Calculated properties

complex formation step C₂H₃N₃ + [Au(C₂H₃N₃)(H₂O)₃]³⁺ ⇌ [Au(C₂H₃N₃)₂(H₂O)₂]³⁺ + H₂O in aqueous medium, ligand, in any protonation state: 1,2,4-triazole
functional: LC-ωPBE-D3(BJ)/SMD//B3LYP-D4 with no outer waters
remark: the same calculation in ωB97M-V/SMD missed its lab check; the method's mean absolute error on like measurements is 10.4 log units
log10 of the association constant at 25 °C: 14.8

O vacancy with added OH near the interface of SiO2 on Si0.75Ge0.25(001) strained to Si, at a depth of 0.3 Å in the Si₀.₇₅Ge₀.₂₅ from interface 1
functional: HISS
remark: one site in one model; a lower structure may be missing; not checked against measurements
passivation reaction energy (negative = exothermic) with H₂ and O₂ molecules as reservoirs, EF at mid-gap of Si₀.₇₅Ge₀.₂₅: -4.13 eV
energy of passivation by H₂O with release of 1/2 H₂ (exothermic if negative), Fermi level at mid-gap of Si₀.₇₅Ge₀.₂₅: -1.37 eV

α-quartz SiO2(10-10) with 7.6 vicinal silanols per nm², etch step (*O)3Si(OH) + H2O(g) + H2O(g) → (*O)2Si(OH)2 + *OH + H2O(g) (H2O breaking the Si-O back bond, with a second H2O as the proton's relay), 1.31 nm² cell
functional: r2SCAN+rVV10
E_HOMO (slab, before reaction, vs. vacuum): -8.50 eV
LUMO level of the slab before the etch step (E_vac = 0): -2.06 eV
highest occupied energy level of the slab relative to vacuum after the reaction step and removal of any gaseous product: -7.97 eV
lowest unoccupied energy level of the slab relative to vacuum after the reaction step and removal of any gaseous product: -1.70 eV

product complex (PC) for WH₃(O)F + H₂ → WH₄(O) + HF (protolysis, gas phase), multiplicity = 1
functional: ωB97X-D3(BJ)
W-F internuclear distance for the bond broken in going from reactants to products: 2.31 Å
Mayer bond order of the reaction's scissile W–F bond: 0.22
interatomic distance for the H–H bond that undergoes cleavage: 2.06 Å
MBO(H–H), bond broken by the reaction: 0.00
W-H internuclear distance for the bond formed in going from reactants to products: 1.76 Å
Mayer bond index of the W-H bond that the reaction creates: 0.92

amorphous ternary oxide containing gallium and zinc in a mole ratio of 2 to 1, O atom (bonded to 2 Ga; 3.78 Å from the defect) at an O vacancy holding one H (charge +1; as H on metal; the missing O was bonded to 2 Ga and 1 Zn; nearest metals Ga at 1.6 Å, Zn at 2.4 Å, Ga at 2.4 Å, Ga at 3.1 Å and Ga at 3.1 Å)
functional: DFT (r2SCAN)
remark: not checked against measurements; a learned potential made the glass; without the cell's charged background, about 0.2 eV higher per unit of positive charge; with the core hole its sign may differ
ΔEB(O 1s, initial state) with respect to the pristine-film O average: 0.05 eV
initial-state oxygen 1s core-electron binding energy minus that of the same atom without the defect: 0.02 eV

amorphous ternary oxide containing indium and zinc in a mole ratio of 1 to 5, Zn atom (bonded to 5 O at 2.00 to 2.17 Å), pristine, quenched model 3
functional: LAK on r2SCAN geometries
remark: such values missed their lab check; a learned potential made the glass
⁶⁷Zn quadrupole coupling constant (C_Q): 19.2 MHz

substitutional Ga on an Hf site near the amorphous HfO₂/amorphous InGa₃Zn₂O₈ interface, 1.5 Å into the amorphous HfO2 from interface 2, at a site bonded to 6 O, Fermi level at the VBM of amorphous InGa3Zn2O8, against α-Ga and hcp Hf
functional: hybrid DFT (HSE06)
remark: one site in one model; includes a wider rearrangement of the stack; a hybrid's energy for a metal is a doubtful reference; not checked against measurements
defect formation energy in charge state 0: 6.97 eV

4H-SiC (P6₃mc), complex of an interstitial H atom and a Si-on-C antisite defect, at the h site of C, total magnetic moment 0 μ_B for q = +1 and 1 μ_B for q = 0, metastable configuration for q = +1
functional: DD-r2SCAN
remark: one charge is never the lowest (negative U); one vibration describes it poorly; such barriers missed their lab check, and real ones can be far lower
height of the crossing point above the initial-state minimum in the configuration coordinate diagram, hole capture at q = 0: 1.50 eV

beta-Si₃N₄ (0001) (clean surface), surface N atom (bonded to 2 Si, and to Pt of the adsorbate; 0.1 Å below the adsorbate-free surface's top heavy atom) beside intact adsorbed Pt(MeCp)Me3, θ = 0.67 nm⁻²
functional: r2SCAN on r2SCAN+rVV10 geometries
remark: the surface is metastable, as it has a lower form; partly dissociated, with a bond stretched by over 18%; at best metastable, as a reacted form is lower
ground-state QTAIM charge of N: -2.06 e
q_Bader(N) with the core hole (hole charge included): -1.60 e

one Hf_Si substitutional defect at 0.3 Å depth under the C49-TiSi₂(021) surface with Si termination, a < c < b setting
functional: rev-vdW-DF2
remark: this method missed its lab check on pure metals; the real surface would probably be partly covered by its own adatoms
Hf-for-Si substitution energy vs. solid hafnium and silicon: 0.82 eV
ΔE_seg (this site minus the equivalent site at 5.1 Å depth): -1.07 eV

plasma-free ALD of W metal on W(110) by successive pulses of WCl₆, O₂ and NH₃, doses: 10 Pa for 2 s then 100 Pa for 10 s then 100 Pa for 10 s, with 5 s purges
functional: a mean-field microkinetic model on optB88-vdW//rev-vdW-DF2 (worse than guessing on published processes)
remark: this model missed its lab check; saturation is unsure, as dense layers rebuild the surface; no growth of W, with solid W17O47 favoured; that may be false, as this functional puts deposition too far uphill
net W GPC at 100 °C: 0.00 atoms/nm²
net W GPC at 200 °C: 0.00 atoms/nm²
net W GPC at 300 °C: 0.00 atoms/nm²
net W GPC at 400 °C: 0.00 atoms/nm²

reaction RhO(Cp)* → Rh(Cp)* + O* on Rh(100)
functional: optB88-vdW//rev-vdW-DF2
remark: this method puts whole depositions too far uphill; a bond is so stretched that an adsorbate may be little more than its pieces
reaction energy with each species adsorbed separately: -0.03 eV

single-layer WSe₂, one impact of a neutral 5 eV H atom, incident along the normal, aimed at a point 0.1 Å from the highest W atom, on a line that passes 1.84 Å from Se at the top and 1.87 Å from Se at the top, slab at 0 K, at the moment of the greatest force on the projectile
functional: r2SCAN molecular dynamics
remark: one trajectory, not a mean
instantaneous force on the projectile: 25.1 eV/Å
d(projectile–nearest W): 1.15 Å
projectile depth below the topmost host atom (negative if above): 0.52 Å
projectile kinetic energy: 0.06 eV

amorphous 1:3:2 indium-gallium-zinc oxide, random O atom, in the absence of defects
functional: r2SCAN with a full core hole
remark: such values missed their lab check; a learned potential made the glass
spectral centroid Ec of the O K-edge absorption over 528–548 eV at 1 eV broadening, calibrated using the measured ZnO peak and averaged over the 4 sites with 1 Ga + 2 Zn coordination: 538.64 eV
spectral centroid Ec of the O K-edge absorption over 528–548 eV at 1 eV broadening, calibrated using the measured ZnO peak and averaged over the 3 sites with 1 Ga + 3 Zn coordination: 539.01 eV
spectral centroid Ec of the O K-edge absorption over 528–548 eV at 1 eV broadening, calibrated using the measured ZnO peak and averaged over the 4 sites with 2 In + 1 Ga coordination: 538.41 eV
spectral centroid Ec of the O K-edge absorption over 528–548 eV at 1 eV broadening, calibrated using the measured ZnO peak and averaged over the 7 sites with 1 In + 2 Ga coordination: 538.70 eV
mean O K-edge centroid energy for O bonded to 1 In, 1 Ga and 1 Zn (5 sites, 528–548 eV window, 1 eV broadening, calibrated against the experimental ZnO peak): 538.63 eV
spectral centroid Ec of the O K-edge absorption over 528–548 eV at 1 eV broadening, calibrated using the measured ZnO peak and averaged over the 3 sites with 1 In + 3 Zn coordination: 538.48 eV

reaction Co(Me-amd)2* + H* → Co(Me-amd)* + HMe-amd* on Co/Si-terminated CoSi2(110), HMe-amd: N,N'-dimethylacetamidine, Me-amd: N,N'-dimethylacetamidinate
functional: harmonic transition-state theory on rev-vdW-DF2
remark: this method missed its lab check on barriers; the saddle is only one stage's, and another may be higher; DFT didn't follow the whole path
log10 of the forward reaction rate per site in s⁻¹ at unit coverages and 200 °C: 2.1
log10 of the forward reaction rate per site in s⁻¹ at unit coverages and 300 °C: 4.1
log10 of the forward reaction rate per site in s⁻¹ at unit coverages and 400 °C: 5.5
base-10 logarithm of the per-site reverse rate constant in s⁻¹ at 300 °C and unit coverages: -15.3

hydroxylated (-111) surface of monoclinic HfO₂, bearing 2.3 terminal and 2.3 bridging OH groups per square nanometre, reaction O-H* + ZrCp(NMe2)3 → O-Zr(C5H5)(NMe2)2* + HNMe2 (first ligand exchange), in-plane supercell area 1.31 nm²
functional: r2SCAN+rVV10
remark: not checked against measurements
precursor-state adsorption energy before reaction (negative = bound): -1.49 eV
energy of reaction between isolated reactants and isolated products: -0.91 eV
reaction energy from separated reactants to separated products, best site found: -3.24 eV
reaction energy to the adsorbed product state, referenced to the separated reactants, before desorption: -1.77 eV
energy required to desorb the gaseous product: 0.87 eV

amorphous 1:1:4 indium-gallium-zinc oxide, Zn atom (bonded to 4 O; 3.48 Å from the defect) at an O vacancy (charge 0; the missing O was bonded to 1 In and 2 Zn; nearest metals Zn at 1.6 Å, Zn at 1.7 Å, In at 1.8 Å, Zn at 2.8 Å and In at 3.0 Å)
functional: LAK on r2SCAN geometries
remark: such values missed their lab check; a learned potential made the glass
⁶⁷Zn quadrupole coupling constant (C_Q): 15.2 MHz

w-ZnO with 4.17% Ga and 2.08% compensating vacancies on the cation sublattice, fully relaxed, one Zn₄₅Ga₂O₄₈ SQS, uniform switching through the layered hexagonal (P6_3/mmc) structure
functional: DFT (PBEsol)
remark: the same calculation in r2SCAN+rVV10 missed its lab check; real films switch at far lower fields
intrinsic coercive field from the maximum slope of the switching path, forward: 18.0 MV/cm
theoretical intrinsic coercivity from the steepest slope of the polarization-reversal path, backward: 16.9 MV/cm

GB diffusion of Ti in the Σ5 (210)[001] symmetric tilt GB of fcc Cu
functional: DFT (PBEsol)
remark: the same calculation in r2SCAN missed its lab check
relative energy of substitutional Ti, referenced to the most stable Ti state there: 0.01 eV
relative energy of the substitutional Ti–vacancy pair on Cu sites, referenced to the most stable Ti state there: 0.00 eV
E(Ti interstitial or interstitialcy) − E(most stable Ti state there): 0.14 eV

adsorbate-free Ta(110), surface Ta atom (bonded to 10 Ta, and to F of the adsorbate; level with the adsorbate-free surface's top heavy atom; one of 4 alike) beside reacted MoF6 (split into F4Mo (on Ta) and 2 × F (on Ta)), θ = 0.81 nm⁻²
functional: RPBE ΔSCF on r2SCAN+rVV10 geometries
remark: its lab check passed, but had no case like this; other products may be lower
binding energy of the Ta 4f7/2 photoemission line (zero at the Fermi level, calibrated using one measured line): 22.07 eV
Ta 4f7/2 BE shift from the substrate signal: 0.50 eV

Re diffusion along the bcc Mo Σ5[001](210) STGB
functional: RPBE
remark: the same calculation in r2SCAN missed its lab check; may depend on the cell's width
E_segr vs the solute in its ground-state site in bulk Mo (<0 = bound): -0.30 eV

clean Al(110) surface after addition of 4.4 O/nm², recoil ejection of O from the surface, outermost surface O, 2-fold coordinated to Al, one run after a 10.63 eV kick straight out along the normal, lateral cell area 0.90 nm², 0 K
functional: r2SCAN molecular dynamics
F_restoring on O at t = 4.87 fs: 5.03 eV/Å
F_restoring on O at t = 10.43 fs: 5.80 eV/Å
F_restoring on O at t = 16.18 fs: 4.12 eV/Å
F_restoring on O at t = 25.02 fs: 1.51 eV/Å
F_restoring on O at t = 35.67 fs: 1.13 eV/Å
F_restoring on O at t = 48.05 fs: 0.80 eV/Å

NiSi (Pnma), N-N pair (N off-centre on a vacant Ni site), MnP type structure, 96-site supercell, 3.50 Å apart, on lattice sites 2.69 Å apart, sharing no host neighbours, each N beside 3 Si and 1 Ni
functional: DFT (r2SCAN)
relaxation volume change ΔV_rel on pairing: -2.9 Å^3
largest displacement among the host lattice atoms: 0.26 Å
net Bader charge of nitrogen: -2.16 e
d_min(N-Si): 1.81 Å
off-centre shift of nitrogen relative to its lattice site: 0.98 Å

amorphous ternary oxide containing indium and gallium in a mole ratio of 1 to 1, O atom (bonded to 3 In and 1 Ga; 3.53 Å from the defect) at interstitial H (charge -1; as H on metal; nearest metals Ga at 1.5 Å, Ga at 2.6 Å, Ga at 2.9 Å, In at 2.9 Å and Ga at 3.0 Å)
functional: DFT (r2SCAN)
remark: such values missed their lab check; a learned potential made the glass; usually not the lowest form at this charge; includes a lasting rearrangement of the glass
¹⁷O C_Q: 3.92 MHz
asymmetry parameter of the nuclear quadrupole interaction: 0.67